According to PBEsol, MgZrAg in P63/mmc (remark: without LO-TO splitting) has a maximum zone-center phonon frequency (no LO-TO splitting) of 270 cm-1.